Calculated properties

YTi2Al4 [I4/mmm], (100) surface, 3.4 Å film
functional: HSE06 hybrid DFT
calculated band gap: 0.00 eV

As2 La1 Mg2 [P$\bar{3}$m1, #164], (10$\bar{1}$1)-oriented surface, 10.0 Å slab
functional: DFT-LDA
calculated band gap: 0.00 eV

LuAuSi [P-6m2]
functional: HSE06 hybrid DFT
calculated band gap: 0.00 eV

Bi1 Cs1 Li1 Tl1 [R3m, #160], (11$\bar{2}$0)-oriented surface, 7.3 Å slab
functional: HSE06 hybrid DFT
calculated band gap: 0.79 eV